DFT results

| formula | space group | case | method | remark | result |
|---|---|---|---|---|---|
| orthorhombic MgMn4ZnSe6 | Amm2 | - | PBEsol+DMFT | - | maximum dynamically screened moment of a d shell in the paramagnetic state 4.824 μB; largest instantaneous d-electron local moment 4.842 μB |
| monoclinic Cu2GeTe3 | Cm | Co_Cu defect, 1 in every 10 substituted | GGA-PBEsol | - | density of electronic states g(E) within roughly 0.4 eV on either side of the Fermi level 0.305 states/eV per atom; spin polarisation of the electronic states near the Fermi level -10.00 %; cell spin magnetic moment 1.245 μB; maximum local spin moment 1.036 μB |
| tetragonal CuGa2Te4 | I-42m | - | GGA-PBEsol | - | E_form -0.20 eV per atom |
| monoclinic H2Cu3O2F4 | P21/c | v_O (q = 0) defect, 44-atom host supercell | GGA-PBEsol | not the ground state | cell spin magnetic moment 10 μB; maximum local spin moment 0.666 μB |